crystal & symmetry & case & method & calculated bandgap energy [eV] \\
\hline
MoPt4 & I4/m & (100) surface, 15.5 Å film & HSE06 & 0.00 \\